DFT results

crystal, space group, case, theory, remark, result
Al2ScN3, Cm, "Mg dopant on a Sc site (site 2 of 2), site fraction 1/6", PBEsol, -, total magnetic moment per cell 0.997 μB; highest spin moment of any atom 0.155 μB
Ga4IrFeY2, Amm2, "(110) face, 8.9 Å thick film", HSE06, not the ground state, total magnetic moment per atom 0.3 μB/atom